Computed values

[HSE06] Ca1 La2 O4 (Fd-3m, cubic): density = 4.879 g/cm³, mean distance to the nearest neighbour = 2.391 Å, lattice constant a = 10.13 Å, mean distance from the Ca site to its 4 nearest neighbours = 2.375 Å
[PBEsol+D3] C9H6FNO3Se (P-1, triclinic): hole mass (harmonic mean over directions) = 2.501 m_e
[PBEsol+DMFT] Ga10 La2 Ni1 (I4/mmm, tetragonal): largest lasting moment of a d shell in the paramagnet = 0.061 μB, largest instantaneous moment of a d shell = 0.985 μB, mass enhancement of the quasiparticles = 1.040
[PBEsol] Cd3 S3 Se2 Sn2 (R3m, rhombohedral): mean electron effective mass = 0.58 m_e
[PBEsol] Sc3SiN2 (P63/mmc), at 6 GPa: volume = 13 Å³/atom
[r2SCAN] Ge1 Pb1 Si1 (P-3m1, trigonal), +2.4% biaxial strain in the (0001) plane: volume = 27 Å³/atom
[PBEsol] Ag1 Au2 Sb1 (P4/mmm, tetragonal): formation energy = 0.0 eV/atom
[MACE-MPA-0 (machine-learned potential)] As5 B2 Ga2 In1 (R3m, rhombohedral) (remark: without LO-TO splitting): highest zone-center phonon frequency = 454 cm-1
[HSE06+D3(BJ)] As2 Te5 (C2/m, monoclinic), +1% biaxial strain in the (100) plane: density of states within about 0.2 eV of the Fermi level = 0.051 states/eV per atom
[PET-OMat-S (machine-learned potential)] Ba2 Co1 Se6 Sr1 (Fm-3m, cubic): volume = 29 Å³/atom
[HSE06] Ca3 O14 Sc3 Si2 Ta1 (P321, trigonal): lattice constant a = 8.189 Å, lattice constant c = 5.189 Å, density = 3.947 g/cm³, mean distance to the nearest neighbour = 1.880 Å
[r2SCAN] Ca1 Cu1 O2 (Cmmm, orthorhombic), -3% biaxial strain in the (010) plane: volume = 11 Å³/atom
[HSE06] Cu1 F1 Sr1 Te1 (P4/nmm, tetragonal): calculated band gap = 2.6 eV
[PBEsol] ZrCo7 (P-6m2): formation energy = 0.0 eV/atom
[HSE06] Cu2 Hg1 S1 Si1 Te3 (Pc, monoclinic): calculated smallest direct gap = 1.122 eV
[r2SCAN] Mo1 Nb2 V3 (R-3m, rhombohedral), -2% biaxial strain in the (0001) plane: volume = 15 Å³/atom